Calculated properties

Calculations on the band of the symmetric C-H stretch of CH3 bonded to C (3 modes per cell) at the reacting site after the step N-H* + Hf(NEtMe)4 → N-Hf(NEtMe)3* + HNEtMe on SiO₂(101) (α-cristobalite, 4.9 NH₂/nm²) (1.6 nm² surface cell) with rev-vdW-DF2 (remark: one of several forms of this termination; the product may have lower forms) yield a d_avg of the bonds involved in the stretching mode of 1.103 Å.

Calculations on an O atom (bonded to 4 Zn; 3.32 Å from the defect) at an O vacancy (charge +2; the missing O was bonded to 4 Zn; nearest metals Zn at 2.3 Å, Zn at 2.7 Å, Zn at 2.8 Å, Zn at 3.4 Å and Zn at 3.7 Å) in a-Ga-Zn-O (cation ratio Ga:Zn = 1:5) with r2SCAN meta-GGA (remark: such values missed their lab check; a learned potential made the glass) yield a C_Q (e²qQ/h) of ¹⁷O of 2.19 MHz and an asymmetry η_Q of the quadrupole coupling tensor of 0.78.

With rev-vdW-DF2, we obtain for CH₃CH₂CH₂CH* on Si-terminated CoSi₂(111) a shortest C-Si distance (adsorbate C, surface Si) of 1.85 Å, a shortest C-Co distance (adsorbate C, surface Co) of 2.12 Å and a d_max(C-C) within the adsorbate of 1.53 Å.

Calculations on the reaction H2 → H* + H* on NiSi(010) (bare, space group Pnma, shortest axis b) (surface cell area 1.13 nm²) with r2SCAN+rVV10 (remark: not checked against measurements; the slab has a lower form) yield a reaction energy with the products still adsorbed, referenced to the separated reactants of -0.15 eV.

Calculations on an O atom (bonded to 1 Ga and 3 Zn; 2.92 Å from the defect) at interstitial H (charge -1; as H on metal; nearest metals Zn at 1.6 Å, Zn at 1.6 Å, Zn at 2.6 Å, Zn at 2.8 Å and Zn at 3.5 Å) in a-Ga-Zn-O (cation ratio Ga:Zn = 1:2) with LAK on r2SCAN geometries (remark: such values missed their lab check; a learned potential made the glass; usually not the lowest form at this charge; includes a lasting rearrangement of the glass; the sign means little, as η is near 1) yield a C_Q (e²qQ/h) of ¹⁷O of -2.57 MHz.

Calculations on the CH₃CHCH₃ adsorbate on W(110) with r2SCAN+rVV10//rev-vdW-DF2 (remark: the same calculation in rev-vdW-DF2 missed its lab check) yield an energy of formation from CH₄(g) and H₂(g) of 1.29 eV.

Calculations on the gas-phase dissociative ionization e⁻ + ZrMe(OMe) → ZrMe⁺ + OCH3 + 2 e⁻ with r2SCAN-D4//ωB97X-D3(BJ) (remark: not checked against measurements; a ground state's spin is unsure) yield a thermodynamic threshold (T = 0 K) of 11.05 eV.

Calculations on SiBr4 adsorbed on amorphous HfO2 with 6.7 OH per nm² (coverage 0.84 per nm², intact) with r2SCAN+rVV10 (remark: one small patch, and a learned potential made the glass; at best metastable, as a reacted form is lower in r2SCAN+rVV10) yield a substrate deformation energy E_def,sub of 2.13 eV, an adsorbate distortion energy of 3.23 eV, an adsorbate-surface interaction energy E_int at the adsorbed geometry of -6.96 eV, a nonlocal correlation contribution to the adsorption energy (dispersion) of -0.58 eV, a zero-point energy change upon adsorption (ΔZPE) of 0.02 eV and a highest harmonic vibrational frequency of the adsorbate of 652 cm-1.

Calculations on SiO adsorbed on Al-terminated Al3Ta(110) with optB88-vdW//rev-vdW-DF2 (remark: the same calculation in rev-vdW-DF2 missed its lab check on binding energies) yield a harmonic free energy of adsorption at 10 Pa and 200 °C of -0.91 eV, a harmonic free energy of adsorption at 10 Pa and 300 °C of -0.67 eV and a harmonic free energy of adsorption at 10 Pa and 400 °C of -0.42 eV.

With LAK on r2SCAN geometries, we obtain for an O atom (bonded to 3 In; 3.11 Å from the defect) at an O vacancy holding two H (charge 0; as two H on metals; the missing O was bonded to 2 In and 1 Ga; nearest metals Ga at 1.9 Å, In at 2.1 Å, In at 2.2 Å, Ga at 3.6 Å and In at 3.7 Å) in a-In-Ga-O (cation ratio In:Ga = 1:1) (remark: such values missed their lab check; a learned potential made the glass) a C_Q (e²qQ/h) of ¹⁷O of 5.49 MHz.

With HSE06 hybrid DFT, we obtain for an O vacancy with added NH near the interface of amorphous HfO2 on amorphous InGa3Zn2O8 (0.7 Å into the amorphous InGa3Zn2O8 from interface 1) (remark: one site in one model; the passivant doesn't stay bonded at the defect; this method missed its lab check) a one third of the trace of the 14N hyperfine tensor A, atom with the most spin, charge state +1 of 26.5 MHz.

Calculations on the (Al_Si + N_Si) complex in diamond cubic Si [Fd3̄m, cubic] (charge -1, spin 1/2, about Cs symmetry, nucleus: Al with 1 N at 1.95 Å and 3 Si at 2.45 to 2.50 Å, part of the defect, 3.67 Å from the atom with the most spin) with HSE06 hybrid DFT yield an e²qQ/h of ²⁷Al of -3.07 MHz, an asymmetry of the EFG tensor of 0.23, a local spin population from Voronoi analysis of 0.011 electrons, a N_s↑ − N_s↓ in the atom's PAW sphere of -0.001 electrons and a d contribution to the site's PAW-sphere spin magnetisation of 0.001 electrons.

Calculations on the reaction Mo(cht)(CO)3 → Mo(cht)(CO)2* + CO (Mo(cht)(CO)3 = tricarbonyl(cycloheptatriene)molybdenum) at a full inhibitor layer of bis(dimethylamino)dimethylsilane (bound by SiMe2(NMe2)2 + H* → SiC4H12N* + C2H7N; 1.8 per nm²) on amorphous Al₂O₃ surface with an OH density of 7.2 nm⁻² (surface cell area 1.11 nm²) with rev-vdW-DF2//r2SCAN+rVV10 (remark: not checked against measurements; from a constrained structure, not a true saddle; one patch of a glass that a learned potential made; the constraint may raise the top; the slab has a lower form) yield a transition-state energy referenced to the reactants at infinite separation of 1.99 eV, an activation energy E_a referenced to the adsorbed state of 2.59 eV and an inhibitor-induced shift in transition-state energy (inhibited minus uninhibited surface, each at its best site) of 1.56 eV.

Calculations on an O atom (bonded to 2 Ga and 1 Zn; 2.59 Å from the defect) at interstitial H (charge -1; as H on metal; nearest metals Ga at 1.6 Å, Ga at 2.4 Å, In at 2.4 Å, Zn at 2.5 Å and Zn at 3.2 Å) in amorphous In-Ga-Zn oxide (In:Ga:Zn = 1:1:2) with r2SCAN meta-GGA (remark: not checked against measurements; a learned potential made the glass; usually not the lowest form at this charge; without the cell's charged background, about 0.2 eV higher per unit of positive charge; with the core hole its sign may differ) yield an O 1s binding energy shift without final-state effects, relative to the O average in the defect-free film of 0.43 eV and an initial-state O 1s core-level shift (CLS) from the same atom's binding energy in the pristine structure of 0.17 eV.

Calculations on the reaction Hf(OtBu)4 → HfC16H36O4(H)* (in which the surface's O-H bond parts, with what it took from the surface in brackets; Hf(OtBu)4 = tetrakis(tert-butoxo)hafnium) on amorphous MoO₃ slab with a surface OH density of 4.1 per nm², modeling the native oxide on molybdenum (lateral cell area 1.46 nm², under 10 Pa of gas) with transition-state theory on r2SCAN+rVV10 (remark: this method missed its lab check on sticking probabilities; no saddle was found; one patch of a glass that a learned potential made; the product can fall back, so it assumes a further step that takes 1 s) yield a log10 of the net turnover frequency in s⁻¹ at 150 °C, neglecting competing reactions of 4.1, a log10 of the net turnover frequency in s⁻¹ at 250 °C, neglecting competing reactions of 3.4, a log10 of the net turnover frequency in s⁻¹ at 350 °C, neglecting competing reactions of 0.2 and a log10 of the net turnover frequency in s⁻¹ at 450 °C, neglecting competing reactions of -2.3.

Calculations on MoSi2 [I4/mmm] (C11b structure, in tension along [111], other stresses relaxed) with r2SCAN meta-GGA (remark: this method missed its lab check; in r2SCAN an instability sets in before the peak) yield a tensile σ_ideal (first true-stress peak) of 40.0 GPa and a normalised ideal strength σ_id/E of 0.080.

With HSE06 on r2SCAN geometries (VASP), we obtain for interstitial Na at the single Shockley stacking fault (3,1) on (0001) in SiC [P63mc] (4H polytype, Zhdanov numbers counted towards the Si face, charge +1, relative to its lowest site in the bulk on the polar fault's lower-energy side) (remark: not checked against measurements; uncertain by about 0.005 eV from the potential step across the fault) a relative energy of the site coordinated by 4 C, 2.2 Å from the fault centre towards the anion-terminated face of 1.405 eV and a defect site energy at a distance of 5.0 Å from the central plane of the fault in the cation-face direction (coordination: 3 C, 3 Si) of 0.007 eV.

Calculations on a Ga atom (neighbours O at 1.81, 1.82, 1.82 and 1.92 Å; nearest metal Zn at 2.89 Å; 2.36 Å from the defect) at interstitial H (charge +1; as a hydroxyl; nearest metals Ga at 2.4 Å, Zn at 2.6 Å, Ga at 2.6 Å, In at 2.7 Å and In at 2.7 Å) in InGaZnO₄ quenched into the amorphous state at 270 K ps⁻¹ with r2SCAN meta-GGA (remark: such values missed their lab check; a learned potential made the glass) yield a NQCC C_Q for Ga-71 of 25.6 MHz and an asymmetry η_Q of the quadrupole coupling tensor of 0.48.

Calculations on wurtzite BeO with Zn on 4.17% of the cation sites (stress-free, one quasi-random Be46Zn2O48 cell) with DFT (PBEsol) (remark: the same calculation in HSE06 missed its lab check) yield a calculated band-gap energy (counting any defect levels) of 6.45 eV.

With r2SCAN+rVV10, we obtain for monoclinic (P21/c) ZrO2 with Mg on 6.25% of the cation sites and compensating vacancies on 3.12% of the O sites (clamped to the polar phase's (111) plane at +2% biaxial strain, in its own lowest orientation, one quasi-random Zr30Mg2O62 cell) a cell volume normalized per cation site of 33.97 Å3 and a mean in-plane stress (tensile positive) of -1.7 GPa.

Calculations on a suspended (100)-oriented film, 0.5 nm in thickness, of NbP [I4₁md, tetragonal] (at 300 K, for charge transport in the [001] direction in a slab of 3 atomic planes) with RPBE on rescaled r2SCAN geometries (remark: not checked against measurements; functionals differ widely on its moments) yield a ballistic-limit G/W of 1.38 G₀/nm, a conductance per unit cross-section in the ballistic limit of 0.212 ×10¹⁵ S/m², a ballistic conductance per unit area normalised by its bulk value of 8.05, a (σ/τ)/(σ/τ)_bulk at equal constant τ of 3.53 and a majority-spin fraction of the ballistic conductance of 64 %.

With optB86b-vdW, we obtain for an AbA CaC AbA-stacked MoSe₂/WSe₂/MoSe₂ heterotrilayer (stacking written from the bottom layer up, anion sites capitalized, lattice mismatch fully accommodated by strain) (remark: not checked against measurements) an energy of the valence band top measured from the vacuum level above of -5.199 eV and a conduction-band minimum (CBM) measured from the upper-surface vacuum level of -4.110 eV.

With r2SCAN+rVV10, we obtain for the etch step *NbOCl + *Cl → NbOCl2(g) (the Nb is an adatom, and takes Cl from the terrace) on Nb(110) with 0.8 Cl/nm² on the terrace (1.23 nm² supercell) (remark: not checked against measurements; the saddle may be that of another motion) a kinetic barrier of 0.54 eV and a backward barrier from an intermediate of 0.35 eV.

Calculations on the gas-phase dissociative ionization e⁻ + SnMe(OH)3 → Sn(OH)3 + CH3⁺ + 2 e⁻ with PBE0-D3(BJ)//ωB97X-D3(BJ) (remark: not checked against measurements) yield a thermodynamic threshold (T = 0 K) of 12.82 eV.